First-principles data

At the DD-r²SCAN level, O on Ge's site in diamond-cubic Ge (Fd-3m) (in its lowest form at each charge) shows a V_rel (q = 0) of -13.1 Å³, a min. slope of formation energy vs. (001) biaxial tensile strain across orientational variants of the defect, charge 0 of -7 meV/%, a biaxial strain coefficient of the defect formation energy ((001) plane, tensile positive), highest value over all orientations, charge state 0 of 248 meV/%, a lowest slope of formation energy vs. tensile strain among defect orientations, uniaxial stress along [110], charge 0 of -3 meV/% and a highest slope of formation energy vs. tensile strain among defect orientations, uniaxial stress along [110], charge 0 of 123 meV/%. According to HSE06 (partly with r²SCAN force constants) + T-matrix and Boltzmann transport, the point defect Pᵢ in 3C-SiC (charge +5, no free-carrier scattering, 1e20 defects/cm³) (remark: the same calculation in r2SCAN missed its lab check on dopants that give free carriers; the defect's scattering is probably a little low; may not be converged in the phonon mesh) has a loss of lattice thermal conductivity (LTC) at room temperature of 50 % and a defect contribution to the thermal resistivity at room temperature of 1.9 m K/kW. According to PBEsol ΔSCF on HSE06 geometries, a Si atom (bonded to 2 O at 1.62 to 1.65 Å and 2 Si at 2.38 to 2.40 Å; 0.3 Å into the Si from the Si/SiO2 interface at the channel's lower face) in a stack of ZrO2/SiO2 on Si(001) (remark: atoms' shifts narrowly missed their lab check; one small model of the interface; the frozen core made Si's shifts 12% too large in test molecules) has a ΔEB(Si 2p) referenced to the average line position inside the silicon of 1.64 eV, an initial-state Si 2p core-level shift with respect to the average line position in the Si interior of 1.00 eV and a Si 2p final-state shift vs. the mean BE inside the Si layer of 0.64 eV. At the LAK on r²SCAN geometries level, an O atom (bonded to 1 Ga and 3 Zn; 3.39 Å from the defect) at an O vacancy (charge +2; the missing O was bonded to 4 Zn; nearest metals Zn at 2.2 Å, Zn at 2.6 Å, Zn at 3.0 Å, Ga at 3.1 Å and Zn at 3.2 Å) in amorphous Ga-Zn oxide (Ga:Zn = 1:2) (remark: such values missed their lab check; a learned potential made the glass) shows a ¹⁷O C_Q of -1.63 MHz. At the harmonic transition-state theory on RPBE//rev-vdW-DF2 level, the dissociation of adsorbed ZnF₂ into adsorbed ZnF and F on W(110) (remark: an adsorbate has partly split; no saddle, as the path falls straight to the products) shows a log10 k_fwd (s⁻¹) at 200 °C of 10.3, a log10 k_fwd (s⁻¹) at 300 °C of 10.6 and a log10 k_fwd (s⁻¹) at 400 °C of 10.8. According to HSE06 hybrid DFT, the point defect Pd_Si in alpha-quartz SiO₂ (P3₂21) (remark: less sure for a partly filled d or f shell; the host's gap may be too narrow) has a (+1/0) charge transition level above the VBM of 0.87 eV, a (+1/0) charge transition level below the CBM of 6.96 eV, a (0/−1) charge transition level above the VBM of 2.72 eV, a (0/−1) charge transition level below the CBM of 5.11 eV, a (−1/−2) charge transition level above the VBM of 5.25 eV and a (−1/−2) charge transition level below the CBM of 2.57 eV. According to ωB97M-V//ωB97X-D3(BJ), the Fe(CO)₃ + Cl channel of gas-phase FeCl(CO)₃ dissociation (remark: not checked against measurements; a ground state's spin is unsure) has a bond dissociation energy (BDE) at 0 K of 3.65 eV. At the r2SCAN meta-GGA level, interstitial hydrogen in amorphous indium gallium zinc oxide (In:Ga:Zn = 1:3:2) (168-atom sample no. 2) (remark: a learned potential made the glass; not checked against measurements; the RPA puts such levels lower in energy; the trap may ionise in a larger cell) shows a +1/-1 transition level depth below the conduction band edge, from the global-minimum site of each charge state of -0.69 eV. According to RPBE-D3//r²SCAN+rVV10, SiCl₄ adsorbed on GaAs(110) with one OH on each top Ga and one H on each top As (coverage 0.74 per nm², reacted: split into SiOHCl3 (with OH from the surface, unbound) and Cl (on Ga), 1 Si-Cl bond opened) (remark: not checked against measurements; the surface is metastable, as it has a lower form; other products may be lower) has an energy change on reactive adsorption of the gas-phase molecule (negative if exothermic) of -1.72 eV. According to HSE06 (relaxed in HSE06), nitrogen incorporated in place of oxygen in an amorphous oxide of In, Ga and Zn in the atomic ratio 1:1:4 (at an O site originally bonded to Ga at 1.83 Å, Zn at 1.98 Å, In at 2.05 Å) (remark: a learned potential made the glass; not checked against measurements, and a related check on crystals missed; the RPA puts such levels lower in energy; one site in one model) has a (+1/−1) charge transition level below the CBM of 0.55 eV. According to r²SCAN with spin–orbit coupling, ScPdSi (Pnma) (r2SCAN structure, axes b < a < c) has an average Fermi velocity of 3.52 ×10⁵ m/s. According to r2SCAN meta-GGA, a Zn atom (bonded to 4 O; 3.62 Å from the defect) at an O vacancy holding one H (charge +1; as H on metal; the missing O was bonded to 2 Ga and 1 Zn; nearest metals Ga at 1.8 Å, Zn at 2.3 Å, Ga at 2.3 Å, Zn at 3.1 Å and Ga at 3.1 Å) in amorphous In-Ga-Zn oxide (In:Ga:Zn = 1:3:6) (remark: not checked against measurements; a learned potential made the glass; without the cell's charged background, about 0.2 eV higher per unit of positive charge; with the core hole its sign may differ) has an initial-state ΔBE(Zn 1s) vs. the Zn mean in the defect-free film of -0.07 eV and an initial-state zinc 1s core-electron binding energy minus that of the same atom without the defect of 0.03 eV. At the RPBE//rev-vdW-DF2 level, the reaction Zn(C2H5)* + RhF6* → Zn(C2H5)F* + RhF5* on Rh(111) (remark: the saddle is only one stage's, and another may be higher; DFT didn't follow the whole path) shows an activation barrier from reactants adsorbed at infinite separation of 0.22 eV. At the harmonic transition-state theory on rev-vdW-DF2 level, the reaction Ru(chd)(CO)3* + O* → Ru(CO)3* + cyclo[CH(O)CH2CH2CHCHCH]* on Ru(0001) precovered with 7.5 O per nm² (1.59 nm² cell, chd: 1,3-cyclohexadiene) (remark: this method missed its lab check on clean surfaces' barriers; the barrier may be too high, as the path starts above the reactants' lowest state; only an estimate, as no saddle converged; may be too fast, as any rise to the separated fragments isn't counted) shows a lg(kf/s⁻¹) at 200 °C, site-normalised, unit coverages of -22.2, a lg(kf/s⁻¹) at 300 °C, site-normalised, unit coverages of -15.6 and a lg(kf/s⁻¹) at 400 °C, site-normalised, unit coverages of -10.9. According to r²SCAN+rVV10, the band of the wag of H bonded to B and Si (mixed with the motion of the slab's own bonds; twist of BH2 bonded to two Si; one mode per cell) at the reacting site after the step B2H6(g) → BH3* + BH3(g) (at the two atoms of one dimer (bare Si and bare Si)) on Si(001)-2×1 with adsorbed H on all spectator sites (2.4 nm² cell) (remark: the product may have lower forms; less sure, as it couples to atoms that were held) has a weight of the assigned motion in the band of 41 %. According to RPBE + Boltzmann transport, CaZn₂Al₂ (I4/mmm) (remark: the same calculation in r2SCAN missed its lab check) has an electron-phonon resistivity at 373 K along [100] of 11.3 μΩ-cm, an electrical resistivity due to phonon scattering at 373 K, current along c of 15.7 μΩ-cm and a ρph,avg at 373 K (average over directions) of 12.5 μΩ-cm. At the r²SCAN+rVV10 level, a freestanding (100)-oriented monoclinic Hf₀.₅Zr₀.₅O₂ (P21/c) thin film with a thickness of 8 cation layers (Hf and Zr in alternate planes, bare) (remark: not checked against measurements) shows a surface stress along the 5.21 Å cell edge (tensile positive) of 0.80 N/m, a surface stress in the in-plane direction orthogonal to the 5.21 Å edge of the surface cell (positive values tensile) of -0.52 N/m and a shear surface stress abs(f12) (axis 1 along the 5.21 Å lattice vector) of 0.01 N/m. At the r2SCAN meta-GGA level, HfO2 (P21/c) (baddeleyite structure, axes a < b < c, β = 100°, in hydrostatic tension) shows a stored elastic energy at 0.8% mean normal strain of 4.1 meV per atom, a stored elastic energy at 1.4% mean normal strain of 12.9 meV per atom, a stored elastic energy at 1.7% mean normal strain of 19.0 meV per atom, a stored elastic energy at 2% mean normal strain of 26.2 meV per atom, a stored elastic energy at 2.5% mean normal strain of 40.3 meV per atom and a stored elastic energy at 3% mean normal strain of 56.4 meV per atom. At the r²SCAN with a full core hole level, an O atom (neighbours Zn at 1.95 Å (which has 4 O), Zn at 2.00 Å (4 O), Zn at 2.05 Å (4 O), In at 2.06 Å (6 O)) in low-density amorphous InGaZnO₄ (4.75 g/cm³) (defect-free, quenched sample 3, 1 eV broadening, energy scale calibrated to ZnO's measured peak) (remark: such values missed their lab check; a learned potential made the glass) shows an O K-edge XAS peak position (5th of 5 peaks) of 546.7 eV. According to r2SCAN meta-GGA, an In atom (bonded to 4 O; to 6 O without the defect; 2.65 Å from the defect) at an O vacancy (charge +2; the missing O was bonded to 2 In and 2 Zn; nearest metals In at 2.1 Å, Zn at 2.6 Å, Zn at 2.6 Å, In at 2.7 Å and Zn at 3.2 Å) in amorphous In-Zn oxide (In:Zn = 1:3) (remark: not checked against measurements; a learned potential made the glass; includes a lasting rearrangement of the glass; without the cell's charged background, about 0.2 eV higher per unit of positive charge; with the core hole its sign may differ) has an initial-state ΔBE(In 1s) vs. the In mean in the defect-free film of 0.34 eV and an initial-state indium 1s core-electron binding energy minus that of the same atom without the defect of 0.48 eV. At the RPBE//rev-vdW-DF2 level, the dissociation of adsorbed MoO₂I₂ into adsorbed MoOI₂ and O on Mo(111) (remark: it probably has a faster way to split) shows a transition-state energy relative to the gas-phase reactant of -4.77 eV. At the RPBE//rev-vdW-DF2 level, the reaction N(CH3)2* + N2H4* → HN(CH3)2* + NH2NH* on Mo/N-terminated β-Mo2N(001) (remark: a lower minimum lies just before the saddle; the top lies below the separated reactants or products) shows an activation barrier from reactants adsorbed at infinite separation of -0.27 eV. According to HSE06 on r²SCAN geometries, β-Ga₂O₃ (C2/m) with 4.17% Ti occupancy of the Ga sublattice (N_Ti = 1.6×10²¹ cm⁻³) (periodic array of neutral dopants, site beside 6 O, at the undoped r2SCAN lattice, site symmetry m, no spin-orbit coupling) (remark: not checked against measurements; one dopant per cell can't show mixed charge states) has a free carriers per dopant in the host bands of 0.00. According to r²SCAN+rVV10, HfO₂ in the polar orthorhombic phase (space group Pca2_1, No. 29) with uncompensated V_O on 3.12% of O sites (stress-free, Hf32O62 cell, uniform polarization reversal through the tetragonal structure) has a mean anion shift relative to the cation sublattice of 0.603 angstrom and a path-averaged Z* per anion of -1.94 e. At the DFT-LDA level, polar orthorhombic (Pca21) Hf0.5Zr0.5O2 with Ti on 9.38% of the cation sites (stress-free, one quasi-random Zr15Hf14Ti3O64 cell, single domain, axis 1 the long one and 3 along the polarization as counted from fluorite) (remark: not checked against measurements) shows an elastic stiffness coefficient c44 (Voigt notation) of 86 GPa, an elastic stiffness coefficient c55 (Voigt notation) of 88 GPa and an elastic stiffness coefficient c66 (Voigt notation) of 131 GPa. According to rev-vdW-DF2, solid Al2(C5H12N2)(Me)4 (molecular crystal, space group P2/c, 2 formula units per primitive cell) (remark: this method missed its lab check on differences between like compounds; this functional's sublimation energies depend on the pseudopotentials) has a sublimation energy at 0 K without ZPE of 108.1 kJ mol⁻¹, a subl. enthalpy (298 K) of 103.1 kJ mol⁻¹, a cohesive energy of the crystal relative to unrelaxed molecules of 110.0 kJ mol⁻¹ and a molecular relaxation energy (gas-phase minimum minus isolated molecule at its crystal geometry) of -1.9 kJ mol⁻¹. At the r2SCAN meta-GGA level, ZrB2 (P6/mmm) (AlB2-type structure, in shear on (10-10) along [0001], other stresses relaxed) (remark: not checked against measurements; the crystal gives way abruptly) shows an engineering shear strain at peak shear stress of 27.1 %. At the ωB97M-V//ωB97X-D3(BJ) level, gaseous Nb(NMe2) (name: (dimethylamido)niobium) shows a positive-ion energy change on relaxing from the neutral's geometry of -0.22 eV and a ΔE for anion relaxation from the neutral equilibrium structure of -0.03 eV. At the r2SCAN meta-GGA level, the antiphase boundary on (1 1 1) with displacement vector 1/2[1 -1 0] in L12 Al3Sc shows a largest void radius, taken to atomic centers with no atomic radius subtracted of 2.07 angstrom. At the B3LYP-D4/C-PCM level, the first transition state in the aqueous cleavage of the Si-O bond of Si(NHSiH3)2(OH)-OSiH3 (a cluster model of silicon oxynitride) by water (helped by H3PO4) (3 further explicit waters, etchant at 1 mol/L, associative path; at this point: Si-O forms) shows a length of the Si–O bond to the leaving group of 1.606 angstrom, a magnitude of the unstable-mode frequency of 61 1/cm, an incipient Si–O bond length of 2.706 angstrom and an angle between the forming bond and the leaving-group bond of 77 °. At the scalar-relativistic r²SCAN level, a neutral P atom interacting with a neutral Ar atom in vacuum (lowest electronic state found, relative to the separate atoms) (remark: not checked against measurements) shows a two-body interaction energy at 1.6 Å separation of 7.156 eV, a two-body interaction energy at 1.8 Å separation of 3.862 eV, a two-body interaction energy at 2 Å separation of 2.524 eV, a two-body interaction energy at 2.2 Å separation of 2.011 eV, a two-body interaction energy at 2.4 Å separation of 1.147 eV and a two-body interaction energy at 2.6 Å separation of 0.630 eV. At the r²SCAN+rVV10 level, the reaction Si-F + HCl → Si-Cl + HF of one molecule with one Si-F bond in F-doped silicon oxide (SiOF) with 7 at.% F (amorphous Si₃₆F₈O₆₈ model) (at one 1.58 Å bond picked for a low product, with the attacked Si bonded to 1 F and 3 O, and the leaving F to 1 Si, at the transition state) (remark: the glass is a bond-switching model) shows an imaginary wavenumber ν̃‡ with the spectator glass atoms fixed of 378 1/cm, an internuclear distance r between the attacked silicon and the leaving fluorine of 1.85 angstrom, a Si–Cl distance (attacked atom to the molecule's Cl) of 2.39 angstrom, an internuclear distance r from the transferred H to the Cl of the attacking molecule of 1.52 angstrom and a F(leaving)–H(transferred) distance of 1.16 angstrom.